Simulation summary

Sr2ZnSi2O7 (P-421m) by an optimally tuned hybrid (PBE-based, with a spin-orbit correction) => theoretical difference between the minimum direct gap and the fundamental gap with the optimally tuned hybrid functional 0.42 eV